surface decomposition of Al(CH3)3Cl* to Al(CH3)3* + Cl* on the Al termination of NiAl(100) was studied in rev-vdW-DF2, where its Al-Cl bond length in the transition state (breaking bond) equals 3.11 angstrom, its imaginary frequency of the transition state (magnitude, rigid slab) equals 14 cm^-1, its net charge on the adsorbate at the saddle point (Bader partitioning) equals -1.20 e and its zero-point energy contribution to the forward activation barrier equals -0.01 eV.
Within rev-vdW-DF2, cleavage of AlCl3* into AlCl2* + Cl* on an Al3Ti(110) slab terminated by Al and pre-covered by 3.6 N(CH3)2 per nm² (A = 1.4 nm²) (remark: the barrier may be too high, as the path starts above the reactants' lowest state) is found to have an Al-Cl bond length in the transition state (breaking bond) of 4.41 angstrom, an imaginary frequency of the transition state (magnitude, rigid slab) of 71 cm^-1 and a zero-point energy contribution to the forward activation barrier of -0.01 eV.
AlCl3* → AlCl2* + Cl* on Br-precovered, Al-terminated Al3Ta(110) (7.2 Br/nm²) (A = 1.4 nm²) was studied in rev-vdW-DF2 (remark: the layer has a lower arrangement that the search missed; the surface itself rearranges; may include a further rebuilding of the surface), where its Al-Cl bond length in the transition state (breaking bond) equals 2.48 angstrom, its imaginary frequency of the transition state (magnitude, rigid slab) equals 35 cm^-1, its net charge on the adsorbate at the saddle point (Bader partitioning) equals -0.08 e and its zero-point energy contribution to the forward activation barrier equals -0.01 eV.